Computed values

- thermal Rh ALD on Rh(111) with (ethylcyclopentadienyl)(1,5-cyclooctadiene)rhodium(I) as the precursor and HCOOH as the co-reactant, doses: 10 Pa for 2 s then 100 Pa for 10 s, with 5 s purges, cod: 1,5-cyclooctadiene: a mean-field microkinetic model on r2SCAN+rVV10//rev-vdW-DF2 (worse than guessing on published processes) (remark: this model missed its lab check; the model has no sink for the precursor's carbon, so any that stays limits growth; the slab's lower magnetic state isn't used; no growth of Rh, with solid C favoured; that may be false, as this functional puts deposition too far uphill) net growth per cycle (GPC) of Rh at 100 °C 0.00 atoms/nm², net growth per cycle (GPC) of Rh at 200 °C 0.00 atoms/nm², net growth per cycle (GPC) of Rh at 300 °C 0.00 atoms/nm², net growth per cycle (GPC) of Rh at 400 °C 0.00 atoms/nm²
- thermal atomic layer deposition of RhSi from RhCl3 and then SiH4 on the silicon-terminated RhSi(011) surface (MnP structure, b < a < c), doses: 10 Pa for 2 s then 100 Pa for 10 s, with 5 s purges: a mean-field microkinetic model on optB88-vdW//rev-vdW-DF2 (worse than guessing on published processes) (remark: this model missed its lab check; growth from the precursor alone may be false; some by-products' volatility is assumed; saturation is unsure, as dense layers rebuild the surface; unlimited, CVD-like growth from an endless supply of gas) net growth per cycle (GPC) of Rh at 300 °C 700 atoms/nm², net growth per cycle (GPC) of Si at 300 °C 940 atoms/nm², net growth per cycle (GPC) of Rh at 400 °C 18000 atoms/nm², net growth per cycle (GPC) of Si at 400 °C 25000 atoms/nm²